Computed values

Silver at the cadmium position (AgCd) in ordered CdAs0.5P1.5 [#5] (1 in 8) was studied in GGA-PBEsol, where its a-axis lattice constant equals 8.945 Å, its unit-cell edge length b equals 7.617 Å, its unit-cell parameter c equals 4.473 Å, its average of the 4 shortest interatomic distances from the doping site equals 2.547 Å and its relative change in mean atomic volume equals -1.009 %.